Formula	Space group	Functional	Span between the two doping limits [eV]
Sr3Sc2O5Te	P4/mmm	derived from HSE06, and from the study of doping limits (r²SCAN, against HSE06's band edges)	2.86